HSE06 predicts that the (001) surface of V11Co [Immm] (6.1 Å film) (remark: doubtful: it includes the strain energy of another functional's geometry) has a surface energy σ of 3.09 J/m2.
PBEsol gives the (11-20) surface of As2 Cd1 Na4 [R-3m, #166] (film thickness 7.7 Å) a CBM depth below vacuum of 3.39 eV.
BEEF-vdW gives the (11-20) surface of Ni3 Pt1 [R-3m, #166] (film thickness 6.5 Å) a DOS near E<sub>F</sub> (about ±0.2 eV) of 1.604 states/eV per atom, a spin polarization around the Fermi energy of -70.79 % and a maximum atom-resolved spin moment of 0.782 Bohr magnetons.
PET-OMat-S (machine-learned potential) predicts that Ag1 Br5 Cl1 Cs1 Ru1 [P1, #1] has an enthalpy of formation of -0.82 eV per atom.
r2SCAN predicts that a nanosheet of F6 Mo1 Zn1 has a cell length a of 6.310 Å, a cell length b of 7.954 Å and a geometric thickness (center to center of the outermost atoms) of 2.470 Å.
PET-MAD-S 1.6 (machine-learned potential) predicts that Li2 Mg1 S4 Zr1 [P2/m, #10] has an enthalpy of formation of -1.74 eV per atom.
HSE06 gives a neutral cadmium vacancy (site 3 of 3) in ordered Cd<sub>0.75</sub>Zn<sub>0.25</sub>Se<sub>0.5</sub>Te<sub>0.5</sub> [Pm, #6] (32-atom simulation cell) (remark: doubtful: a hybrid seldom loses a moment, so this one has probably kept a false state from its start) a calculated largest energy gap near the Fermi level of 1.238 eV, a M<sub>tot</sub> per cell of 0.000 Bohr magnetons and a maximum atom-resolved spin moment of 0.000 Bohr magnetons.
r2SCAN gives a neutral selenium vacancy (site 1 of 5) in Pb7 S1 Se5 Te1 [Cm, #8] (pure-element reservoirs, 42-atom supercell) an E<sub>form</sub> of 2.58 eV.